Calculated properties

LC-ωPBE gives InCa2O3Cl (P4/nmm) a theoretical band gap of 9.04 eV.
HSE06 gives W2MgSi2 (P4/mbm) a theoretical band gap of 0.00 eV.
MVS predicts that Ge3Si2C (I-4m2) (+0.5% biaxial strain in the (001) plane) has a theoretical band gap of 0.00 eV.
r²SCAN gives Nb4Ti2N3 (Cm) a theoretical band gap of 0.00 eV.
HSE06 gives AgSr2As (R-3m) (on the lattice of Sr2AgP) a theoretical band gap of 0.74 eV.
When unstrained AlPO4 (phase not stated) is measured, the optical gap is 8.1 eV. HSE06 predicts that cristobalite-type AlPO4 (I-4) (-1% biaxial strain in the (001) plane) has a theoretical band gap of 7.58 eV.
B1WC predicts that Sr3CaBr8 (I4/mmm) (+3% uniaxial strain along [001], other dimensions held) has a theoretical band gap of 4.95 eV.
RS-DDH predicts that SnMg6S8 (Fm-3m) has a theoretical band gap of 2.77 eV.
PBEsol predicts that AlHfSc2N (P4/mmm) has a theoretical band gap of 0.00 eV.
HSE06 gives rocksalt ZrC (+1% uniaxial strain along [111]) a theoretical band gap of 0.00 eV.
SCAN predicts that NaAg4Br5 (I4/mmm) (+1.6% biaxial strain in the (001) plane) has a theoretical band gap of 1.37 eV.
r²SCAN gives Ga4CaBaO8 (Imm2) (at 5 GPa) a theoretical band gap of 3.96 eV.
HSE06 gives AuIn5S4Se4 (P-42m) (on the lattice of AgIn5S4Se4) a theoretical band gap of 0.91 eV.
r2SCAN+rVV10 gives VW3CN (Imm2) (+1.5% biaxial strain in the (010) plane) a theoretical band gap of 0.00 eV.
HSE06 predicts that SrBaKRbI6 (R3) has a theoretical band gap of 5.05 eV.
Experimentally, Mg0.5Zn0.5O (alloy) has a band gap of 4.5 eV (film). HSE06 gives ZnMgO2 (P-4m2) (+2% biaxial strain in the (001) plane, other dimensions held) a theoretical band gap of 3.34 eV.